DFT results

Task: estimate the HSE06 result for anatase TiO2 (space group I41/amd).
Answer: magnetic moment per atom 0.00 μB per atom

Task: estimate the GGA-PBE result for ZnHfN2 (space group P3m1).
Answer: magnetic moment per atom 0.00 μB per atom